At the rev-vdW-DF2 level, an overlayer of CH on Al-terminated NiAl(100) (1.0 nm² surface supercell) (remark: not checked against measurements) shows an average formation energy per adsorbed species at 1.0 per square nanometre, relative to CH4 and H2 in the gas phase of 0.64 eV, an average formation energy per adsorbed species at 4.0 per square nanometre, relative to CH4 and H2 in the gas phase of 0.97 eV, an average formation energy per adsorbed species at 8.0 per square nanometre, relative to CH4 and H2 in the gas phase of 1.14 eV, an average formation energy per adsorbed species at 9.0 per square nanometre, relative to CH4 and H2 in the gas phase of 1.17 eV, an average formation energy per adsorbed species at 10.0 per square nanometre, relative to CH4 and H2 in the gas phase of 1.39 eV and an average formation energy per adsorbed species at 12.1 per square nanometre, relative to CH4 and H2 in the gas phase of 1.72 eV.
At the RPBE//rev-vdW-DF2 level, adsorbed nitrogen atoms on the Al/Cu-terminated η2-CuAl(001) surface, indexed with b < c < a (1.23 nm² surface supercell) (remark: not checked against measurements) shows a mean formation energy per adsorbate at 0.8 per nm², against N2(g) of -0.03 eV.
According to rev-vdW-DF2, CN on Ir(100) (1.19 nm² surface supercell) has a Ē_f per adsorbate (θ = 0.8 nm⁻², zero of energy: CH4(g), NH3(g), H2(g)) of 1.57 eV, a Ē_f per adsorbate (θ = 3.4 nm⁻², zero of energy: CH4(g), NH3(g), H2(g)) of 1.60 eV, a Ē_f per adsorbate (θ = 5.0 nm⁻², zero of energy: CH4(g), NH3(g), H2(g)) of 1.74 eV, a Ē_f per adsorbate (θ = 6.7 nm⁻², zero of energy: CH4(g), NH3(g), H2(g)) of 1.91 eV, a Ē_f per adsorbate (θ = 7.6 nm⁻², zero of energy: CH4(g), NH3(g), H2(g)) of 2.08 eV and a Ē_f per adsorbate (θ = 8.4 nm⁻², zero of energy: CH4(g), NH3(g), H2(g)) of 2.22 eV.
At the rev-vdW-DF2 level, an adlayer of MeCp on Si-terminated HfSi(210) (axes b < c < a) (2.14 nm² cell) (remark: not checked against measurements) shows an average formation energy per adsorbed species at 0.5 per square nanometre, relative to CH4 and H2 in the gas phase of 4.83 eV, an average formation energy per adsorbed species at 0.9 per square nanometre, relative to CH4 and H2 in the gas phase of 4.83 eV, an average formation energy per adsorbed species at 1.4 per square nanometre, relative to CH4 and H2 in the gas phase of 4.83 eV, an average formation energy per adsorbed species at 1.9 per square nanometre, relative to CH4 and H2 in the gas phase of 4.83 eV, an average formation energy per adsorbed species at 2.3 per square nanometre, relative to CH4 and H2 in the gas phase of 5.01 eV and an average formation energy per adsorbed species at 2.8 per square nanometre, relative to CH4 and H2 in the gas phase of 5.18 eV.
According to rev-vdW-DF2, an adlayer of EtCp on Co/Si-terminated CoSi2(110) (1.21 nm² cell) (remark: not checked against measurements; lies above a mixture of thinner and denser layers in rev-vdW-DF2) has an average formation energy per adsorbed species at 4.1 per square nanometre, relative to CH4 and H2 in the gas phase of 6.71 eV.
According to optB88-vdW//rev-vdW-DF2, a CH3O adlayer on Al-terminated D0₂₃ ZrAl3(110) (1.47 nm² surface supercell) (remark: not checked against measurements; the surface itself rearranges) has a Ē_f per adsorbate (θ = 8.2 nm⁻², zero of energy: CH4(g), H2O(g), H2(g)) of -0.46 eV and a Ē_f per adsorbate (θ = 10.9 nm⁻², zero of energy: CH4(g), H2O(g), H2(g)) of -0.34 eV.
According to r²SCAN+rVV10//rev-vdW-DF2, an adlayer of PtCp on Pt(111) (1.69 nm² surface supercell) (remark: not checked against measurements; at best metastable in rev-vdW-DF2; a forced packing, past saturation) has an integral formation energy per adsorbate at 5.9 nm⁻², Pt(s)/CH4(g)/H2(g) references of 6.80 eV.